We ran rev-vdW-DF2 on the band of the bend of OH bonded to Hf and Si (one mode per cell) at the reacting site before the step O-HfBr3* + NH3 → O-HfBr2(NH2)* + HBr (earlier: HfBr4 binds at O-H and loses Br as HBr) on α-cristobalite SiO2(101) with 4.9 single silanols per nm² (1.6 nm² cell) (remark: such values missed their lab check in r2SCAN+rVV10) and found that its harmonic frequency is 1123 cm^-1.

When the (S_N + Cd_Ga) complex in gallium nitride (charge 0, Cs symmetry, local vibrational mode: the highest of 3, in a phonon gap) is calculated with RPBE at r2SCAN's lattice (remark: its lab check passed, but had no case like this), the harmonic vibrational frequency is 422 cm^-1.

When the band of the N-C stretch of CH3 bonded to N (mixed with the C-C stretch of CH3 bonded to C; the lower in wavenumber of 2 such; 3 modes per cell) at the reacting site after the step Ge-H* + Hf(NEtMe)4 → Ge-Hf(NEtMe)3* + HNEtMe on H-saturated Ge(100)-2×1 (two H per dimer, one on each Ge) (1.3 nm² cell) is calculated with r2SCAN+rVV10 (remark: the product may have lower forms), the intensity-weighted average harmonic wavenumber is 1016 cm^-1.

We ran r2SCAN+rVV10 on the band of the symmetric C-H stretch of CH2 bonded to C and Si (mixed with the symmetric C-H stretch of CH3 bonded to O; one mode per cell) at the reacting site after the step N-H* + Si(nPr)(OMe)3 → N-Si(nPr)(OMe)2* + MeOH on β-Si3N4(0001) with 6.0 NH2/nm² and 6.0 NH/nm² (1.5 nm² cell) (remark: such values missed their lab check in r2SCAN+rVV10; the product may have lower forms) and found that its harmonic frequency is 2978 cm^-1, its Morse-estimated fundamental ν_01 is 2847 cm^-1 and its harmonic frequency with H replaced by D is 2165 cm^-1.